La<sub>6</sub>Al<sub>2</sub>O in Fm-3m, cubic / r2SCAN meta-GGA / energy of formation -0.8 eV/atom
Li<sub>3</sub>Au<sub>4</sub>Al in I4/mmm, tetragonal / r2SCAN meta-GGA / energy of formation -0.5 eV/atom
La<sub>3</sub>CuGa<sub>2</sub> in Pnma, orthorhombic / r2SCAN meta-GGA / energy of formation -0.5 eV/atom
MnPd<sub>8</sub>Cu<sub>2</sub> in C2/m, monoclinic / r2SCAN meta-GGA / energy of formation -0.2 eV/atom